ZnO(0001) (wurtzite, hydroxylated, 5.6 bridging OH/nm²), F atom (in ClF2; bonded to Cl; accepting an H bond from O) of reacted ClF3 (split into ClF2 (on O and Zn) and F (on Zn)), coverage 0.92 per nm² | r2SCAN+rVV10 (remark: the slab has an unscreened polarization field; other products may be lower) | d_F-Cl 1.82 Å | accepted H-bond length (H···acceptor, O donor) 1.75 Å | height along the surface normal, measured from the adsorbate-free slab's topmost heavy atom 1.8 Å
wurtzite gallium nitride, Mn_Ga-Sc_Ga pair, charge +1, spin 3/2, about Cs symmetry, nucleus: Ga with 4 N at 1.92 to 1.97 Å, 3.24 Å from the atom with the most spin, mean of 2 alike | HSE06 hybrid DFT (remark: the isotropic part lacks core polarization) | gallium-69 hyperfine parameter along the principal axis of weakest coupling 17.6 MHz | intermediate-magnitude principal value of the ⁶⁹Ga hyperfine tensor 18.0 MHz | ⁶⁹Ga principal hyperfine coupling constant (largest in magnitude) 22.6 MHz
α-quartz silica (space group P3_221, #154), P_Si-V_Si pair, in its lowest form at each charge | r2SCAN meta-GGA (remark: the supercell may bias an open shell's anisotropy; depends on the cell's size; not checked against measurements) | dE_f/dε for biaxial strain in the (001) plane, tension positive, q = 0 -57 meV/% | strain sensitivity of the defect formation energy under [100] uniaxial tensile stress, signed minimum over orientations (q = 0) -97 meV/% | highest slope of formation energy vs. tensile strain among defect orientations, uniaxial stress along [100], charge 0 49 meV/%
a free-standing (010) film of 6 cation layers cut from non-polar orthorhombic (Pbcn) HfO2, indexed on a 4.9 × 5.7 × 5.2 Å cell, with 2 H2O taken up on each face per 25 Å² cell | one-shot HSE06 on r2SCAN+rVV10 orbitals and geometries (remark: not checked against measurements) | parent-crystal ΔE vs. bulk monoclinic (P21/c) 65.4 meV per cation
O out-diffusion at the Cu(100) surface, the most weakly bound atom of an adsorbed layer of 5.1 O atoms/nm² (3 per cell), with the others left on the surface, from its most stable site up to 2.15 Å deep to that on the surface | BEEF-vdW + harmonic transition-state theory on rescaled rev-vdW-DF2 geometries and vibrations (remark: not checked against measurements) | lg(k/s⁻¹) at 200 °C 8.5 | lg(k/s⁻¹) at 300 °C 9.2 | lg(k/s⁻¹) at 400 °C 9.8
Ir(CH2CHCH2)3 on Ir(211) with 7.7 preadsorbed O atoms per nm², 1.82 nm² cell | optB88-vdW//rev-vdW-DF2 (remark: the same calculation in rev-vdW-DF2 missed its lab check on clean surfaces) | chemisorption or physisorption energy (negative if bound) -2.37 eV
gas-phase formation of WH3Cl2 and SiH3Cl from WH2Cl3 and SiH4 via ligand exchange | ωB97X-D3(BJ) (remark: a structure keeps a stray imaginary mode) | molar activation entropy from infinitely separated reactants along the doublet reaction path at 1 bar and 298 K -163.9 J/(mol K) | zero-point energy correction to the activation enthalpy from separated reactants (doublet pathway) 11.5 kJ/mol
unsupported 2-cation-layer slab model of the rutile (P42/mnm) SnO2 (110) surface, bare | r2SCAN+rVV10 (remark: not checked against measurements) | average bond length of 2-fold coordinated surface O 1.97 Å | Bader partial charge averaged over surface oxygen atoms bridging 2 cations -1.20 e | average bond length of 3-fold coordinated surface O 2.09 Å | Bader partial charge averaged over surface oxygen atoms bridging 3 cations -1.28 e